According to r2SCAN+rVV10, a single Sn atom adsorbed on Pt(111) (remark: the program warned about an electronic state) has a distance to the nearest Pt atom (at its lowest site) of 2.64 Å, a height above the clean surface's outermost atom (at its lowest site) of 2.13 Å, a Bader charge (at its lowest site) of 0.83 e, a magnitude of its Hirshfeld spin moment (at its lowest site) of 0.00 μB and an energy in the hcp hollow less that in the fcc hollow of -0.002 eV.